DFT results

DFT-r2SCAN predicts that Ag3Sc2AlO6 in C2/m, no. 12 has a mean electron effective mass of 0.56 electron masses.
DFT-PBEsol gives PbTi2O5 in Pmmn (remark: doubtful) a mean electron effective mass of 1.39 electron masses.
DFT-HSE06 predicts that KFeAgF6 in C2 (remark: doubtful) has a mean electron effective mass of 7.87 electron masses.
DFT-PBEsol predicts that bismite (bismuth oxide) has a mean electron effective mass of 0.99 electron masses.
r2SCAN+D4 predicts that K4AgCl5 in I4, no. 79 has a mean electron effective mass of 0.52 electron masses.
DFT-PBEsol gives CdZn4S4Se in I-4m2 a mean electron effective mass of 0.14 electron masses.
vdW-DF2 gives CdSiAsP in I2_12_12_1, no. 24 a mean electron effective mass of 0.04 electron masses.
HSE06+D3 gives a sheet of Sc2O2ClBr in Pmm2 (2 layers) a mean electron effective mass of 1.13 electron masses.